DFT (r2SCAN) run on Nb-Zn compound Nb4Zn [Fmmm, No. 69] finished: width of hyperbolic range = 0.00 eV, mean interband ε2 from 800 to 2500 nm = 56
hybrid DFT (HSE06) run on Ba2Pb2YCu3O8 [P2221, No. 17] finished: theoretical band gap = 2.05 eV
r2SCAN+rVV10 run on BaSr2S3 (barium strontium sulfide) [Immm, No. 71] finished: shear modulus = 31.9 GPa, Young's modulus = 79.2 GPa, Poisson ratio = 0.24, density = 3.89 g/cm³, hydrostatic bulk modulus = 51.2 GPa, universal anisotropy index = 0.69
DFT (r2SCAN) run on KWSbO6 [Ima2, No. 46] finished: nearest neighbours (W–O) = 1.76 Å, nearest neighbours (Sb–O) = 1.96 Å, nearest neighbours (K–O) = 2.76 Å
r2SCAN+rVV10 run on CsRb2Bi2Cl9 [P-3m1] finished: electron density of states mass = 1.3 m_e, effective density of conduction states at 300 K = 3.6e+19 per cm³, distance to the next conduction band = 0.00 eV, hole mass = 1.2 m_e, hole density of states mass = 2.2 m_e, effective density of valence states at 300 K = 8.3e+19 per cm³
r2SCAN+rVV10 run on C6H16Cu2F4N2O6P2 [P21/c, No. 14] finished: elastic constant (C46) = -2.4 GPa
r2SCAN+U run on KCuPO4 [Cmce, No. 64] finished: Neel temperature = 21 K, mean field temperature = 107 K, Curie Weiss temperature = -100 K, magnon bandwidth = 57 meV, fastest magnon speed = 29 km/s, slowest magnon speed = 0.88 km/s
DFT (r2SCAN) run on Ta-Pd-Au compound TaPd12Au3 [P4/mmm, No. 123] finished: nearest neighbours (Pd–Pd) = 2.73 Å, nearest neighbours (Ta–Pd) = 2.73 Å, nearest neighbours (Pd–Au) = 2.80 Å
DFT (r2SCAN) run on Ba3CaRhO6 [R-3c] finished: bulk over shear modulus = 2.02, longitudinal sound speed = 5.29 km/s, transverse sound speed = 2.89 km/s, mean sound speed = 3.22 km/s, Debye temperature = 380 K, minimum lattice thermal conductivity = 0.97 W/(m K)
r2SCAN+rVV10 shifted to the HSE06 gap run on RbAgLaBr5 (rubidium silver lanthanum bromide) [C2/c, No. 15] finished: refractive index at long wavelengths = 1.81, electronic permittivity = 3.29, refractive index at 589 nm = 1.86, birefringence at long wavelengths = 0.033, birefringence at 589 nm = 0.039, Abbe number = 25
DFT (r2SCAN) run on BiCuMgS3 (bismuth copper magnesium sulfide) [P21/m, No. 11] finished: volume = 20.0 Å³/atom
r2SCAN+SOC run on K3La2AcTe6 (potassium lanthanum actinium telluride) [C2/m, No. 12] finished: valence spin splitting = 0.00 meV, valence spin splitting coefficient α = 0.00 eV Å, conduction spin splitting = 0.00 meV, conduction spin splitting coefficient α = 0.00 eV Å